Simulation summary

crystal & system & theory & remark & share of the mode's kinetic energy (on the defect's Be) & share of the mode's kinetic energy (on an N 1.67 Å from the defect's Be, the higher in share of 2 such) & share of the mode's kinetic energy (on the defect's Al) & share of the mode's kinetic energy (on an N 1.83 Å from the defect's Al) & share of the mode's kinetic energy (on an N 1.67 Å from the defect's Be, the lower in share of 2 such) & angle of the motion from the c axis (for the defect's Be) [degrees] \\
\hline
alpha-gallium(III) nitride & Al–Be defect pair (Al$_{\mathrm{Ga}}$–Be$_{\mathrm{i}}$), charge +2, Cs symmetry, local vibrational mode: the highest of 10 found about its light atoms & r2SCAN & further local modes may be missing & 0.63 & 0.14 & 0.06 & 0.04 & 0.03 & 87 \\